Computed values

bare W(110) versus amorphous Si3N4 with 4.3 NH2 and 4.3 NH per nm², initial uptake of tris(dimethylamino)silane with no inhibitor, precursor at 10 Pa by transition-state theory on rev-vdW-DF2//r2SCAN+rVV10 (no better than guessing on published processes) (remark: this method missed its lab check on sticking probabilities; first steps on ideal surfaces, not a film's selectivity; one patch of a glass that a learned potential made; the reference surface relaxed to a lower form; the slab has a lower form; this approach missed its lab check on selectivity; uptake on W(110) may be too high) => log10 of the uptake rate on W(110) over that on Si3N4 (150 °C) 12.9, log10 of the uptake rate on W(110) over that on Si3N4 (250 °C) 11.7, log10 of the uptake rate on W(110) over that on Si3N4 (350 °C) 10.9